## c-boron nitride, W interstitial, zero net charge
DFT-PBEsol results
remark: from a small supercell, whose images affect the defect strongly
d(W–B) to the closest B atom: 1.90 Å
spring constant for stretching between tungsten and the closest boron atom: 29.7 eV/Å²
d(W–B) for the 2nd–3rd nearest B atoms: 1.94 Å
k_stretch(W–B) for the 2nd–3rd closest B atoms to W: 23.4 eV/Å²
W–B distance (4th nearest B atom): 1.97 Å
spring constant along the line from tungsten to the 4th closest boron atom: 20.5 eV/Å²